Simulation summary

| crystal | space group | system | theory | remark | formation energy [eV] |
|---|---|---|---|---|---|
| Sn2GeSeTe2 | P3m1 | neutral Sn vacancy (next to 6 Te), 24-atom cell, from the pure elements | WC | doubtful: it includes the strain energy of another functional's geometry | 1.20 |
| ordered Sc₀.₅In₀.₅N | Pmmn | neutral vacant In site, 32-atom cell, from the pure elements | DFT-LDA | doubtful: it includes the strain energy of another functional's geometry | 5.00 |
| Zr4CN3 | Pm-3m | neutral C-on-N antisite, 32-atom cell, from the pure elements | SevenNet-l3i5 (machine-learned potential) | - | 1.48 |
| SnGe15 | P3m1 | neutral Ge vacancy (site 1 of 15), 48-atom cell, Sn-rich | LAK | doubtful: it includes the strain energy of another functional's geometry | 2.41 |